DFT results

With HISS+SOC, we obtain for a freestanding sheet of ordered Hf0.5Zr0.25Ti0.25Se2 (P2/m) (1 layer) an electron affinity of 5.04 eV.